Simulation summary

orthorhombic ordered In$_{0.2}$Ga$_{0.8}$As$_{0.4}$Sb$_{0.6}$ in Imm2 (+2% biaxial strain parallel to (001), zero out-of-plane strain) was studied in HISS, where its calculated min. direct gap equals 0.628 eV, its elastic strain energy equals 9.314 meV per atom and its ⟨σ$_∥$⟩ (tension positive) equals 2.655 GPa.
trigonal K$_3$Ga$_3$S$_3$Te$_2$Se in P31m (with the lattice vectors of Tl$_3$Ga$_3$S$_3$Te$_2$Se) was studied in HSE06+D3(BJ) (remark: doubtful: a control may not isolate what it is meant to, or may not be quite as described), where its calculated min. direct gap equals 1.339 eV.
Within HSE06 hybrid DFT, Be2Mg2OTe3 in P-4m2 is found to have a calculated min. direct gap of 1.877 eV.
tetragonal Cu$_2$GaBS$_4$ in I$\bar{4}$ (uniaxial [100] strain of +4.5%, laterally clamped) was studied in LC-ωPBE, where its calculated min. direct gap equals 7.808 eV, its elastic strain energy equals 15.05 meV per atom and its uniaxial normal stress (compression negative) equals 6.536 GPa.
GaAl2P3 in I-4m2 (-1% biaxial strain in the (001) plane) was studied in DD-r²SCANH, where its calculated min. direct gap equals 2.812 eV.
trigonal MoSiGe in P3$_2$12 (under 6 GPa pressure) was studied in EV93 (remark: doubtful: the gap is so narrow that the bands may be crossed or inverted), where its calculated min. direct gap equals 0.512 eV.
rhombohedral ordered In$_{0.2}$Sc$_{0.2}$Al$_{0.6}$N in R3m (uniaxial strain ε = -2.4% along [0001]) was studied in HSE06 hybrid DFT, where its calculated min. direct gap equals 2.938 eV, its elastic strain energy equals 7.535 meV per atom and its uniaxial normal stress (compression negative) equals -8.186 GPa.
Within HSE06 hybrid DFT, tetragonal ordered MgSi$_{0.5}$Ge$_{0.5}$P$_2$ in I$\bar{4}$ is found to have a calculated min. direct gap of 2.115 eV and a directional harmonic mean hole mass ⟨1/m$_h$*⟩⁻¹ of 0.347 m0.